Calculated properties

1. Cs4Na2AsP (P-6m2): r2SCAN electron effective mass 0.19 mₑ
2. NaLiH4O2BrI (Pm): r²SCAN+D3(BJ)-ATM electron effective mass 0.37 mₑ
3. MgZn3Ge4As8 (P1): r²SCAN+rVV10 electron effective mass 0.06 mₑ
4. Al2PNbO8 (Cmmm): r²SCAN+D3(BJ) electron effective mass 1.07 mₑ
5. Ba3SrHf2S8 (C2): HSE06 (remark: doubtful) electron effective mass 2.59 mₑ
6. Ca2BiSbO6 (R-3): r2SCAN electron effective mass 0.60 mₑ
7. Po3Se4S2 (P1): rVV10 electron effective mass 0.14 mₑ
8. SrSiN2 (I-42d): HSE06 electron effective mass 0.96 mₑ